First-principles data

C$_{16}$H$_{12}$N$_{2}$NiO$_{8}$S$_{4}$ [P$\bar{1}$] / r2SCAN with spin–orbit coupling / spin-orbit split-off energy 0.17 eV / SOC-induced valence-band spin splitting 0.00 meV / α (VB spin splitting) 0.00 eV Å / SOC-induced conduction-band spin splitting 0.00 meV / CB spin-splitting coefficient α 0.00 eV Å
cubic K2NaRhF6 [Fm-3m] / r2SCAN with spin–orbit coupling / spin-orbit split-off energy 0.24 eV / SOC-induced valence-band spin splitting 0.00 meV / α (VB spin splitting) 0.00 eV Å / SOC-induced conduction-band spin splitting 0.00 meV / CB spin-splitting coefficient α 0.00 eV Å
PbSe$_{2}$ (lead diselenide) [Pa$\bar{3}$] / r2SCAN with spin–orbit coupling / spin-orbit split-off energy 0.23 eV / SOC-induced valence-band spin splitting 0.00 meV / α (VB spin splitting) 0.00 eV Å / SOC-induced conduction-band spin splitting 0.00 meV / CB spin-splitting coefficient α 0.00 eV Å
chalcopyrite As$_{2}$MgSn / r2SCAN with spin–orbit coupling / spin-orbit split-off energy 0.30 eV / SOC-induced valence-band spin splitting 1 meV / α (VB spin splitting) 0.10 eV Å / SOC-induced conduction-band spin splitting 0.00 meV / CB spin-splitting coefficient α 0.06 eV Å
Mg2SBr2 [P-3m1] / r2SCAN with spin–orbit coupling / spin-orbit split-off energy 0.20 eV / SOC-induced valence-band spin splitting 0.00 meV / α (VB spin splitting) 0.00 eV Å / SOC-induced conduction-band spin splitting 0.00 meV / CB spin-splitting coefficient α 0.00 eV Å
Cl$_{2}$PRb$_{5}$Se$_{4}$ [Amm2] / r2SCAN with spin–orbit coupling / spin-orbit split-off energy 0.19 eV / SOC-induced valence-band spin splitting 6 meV / SOC-induced conduction-band spin splitting 0.00 meV
cubic cesium hexachlorocerate(IV) (Cs2CeCl6) [Fm-3m] / r2SCAN with spin–orbit coupling / spin-orbit split-off energy 0.064 eV / SOC-induced valence-band spin splitting 0.00 meV / α (VB spin splitting) 0.00 eV Å / SOC-induced conduction-band spin splitting 0.00 meV / CB spin-splitting coefficient α 0.00 eV Å
Lu2S3 [R-3c] / r2SCAN with spin–orbit coupling / spin-orbit split-off energy 0.13 eV / SOC-induced valence-band spin splitting 0.00 meV / α (VB spin splitting) 0.00 eV Å / SOC-induced conduction-band spin splitting 0.00 meV / CB spin-splitting coefficient α 0.00 eV Å
indium aluminum antimonide (In$_{3}$AlSb$_{4}$) [I$\bar{4}$2m] / r2SCAN with spin–orbit coupling / spin-orbit split-off energy 0.71 eV / SOC-induced valence-band spin splitting 0.00 meV / SOC-induced conduction-band spin splitting 0.00 meV / CB spin-splitting coefficient α 0.06 eV Å
B$_{6}$Cs$_{2}$H$_{6}$ [Fm$\bar{3}$m] / r2SCAN with spin–orbit coupling / spin-orbit split-off energy 0.10 eV / SOC-induced valence-band spin splitting 0.00 meV / α (VB spin splitting) 0.00 eV Å / SOC-induced conduction-band spin splitting 0.00 meV / CB spin-splitting coefficient α 0.00 eV Å
Na2ZrS3 [C2/m] / r2SCAN with spin–orbit coupling / spin-orbit split-off energy 0.11 eV / SOC-induced valence-band spin splitting 0.00 meV / α (VB spin splitting) 0.00 eV Å / SOC-induced conduction-band spin splitting 0.00 meV / CB spin-splitting coefficient α 0.00 eV Å
RbNa2RhH6 [P-3m1] / r2SCAN with spin–orbit coupling / spin-orbit split-off energy 0.21 eV / SOC-induced valence-band spin splitting 0.00 meV / α (VB spin splitting) 0.00 eV Å / SOC-induced conduction-band spin splitting 0.00 meV / CB spin-splitting coefficient α 0.00 eV Å